Computed values

## quartz (SiO2) (#154), C–Sn complex (CO–SnSi), charge +1, spin 1/2, about C1 symmetry, nucleus: C with 2 O at 1.36 to 1.42 Å and 1 Si at 1.97 Å, part of the defect and with the most spin
DD-PBE0 on HSE06 geometries results
remark: this charge is never the stable one
isotropic ¹³C hyperfine coupling a: 223 MHz
axial ¹³C hyperfine coupling b (A∥ = a + 2b): 79.5 MHz
net spin on the atom (in its Voronoi cell): 0.746 electrons

## RhF4 adsorbate on the Al/Rh-terminated RhAl(110) facet
optB88-vdW//rev-vdW-DF2 results
remark: the same calculation in rev-vdW-DF2 missed its lab check
adsorption energy (negative if bound): -6.87 eV
formation energy (against Rh(s), HF(g) and H2(g)): -2.13 eV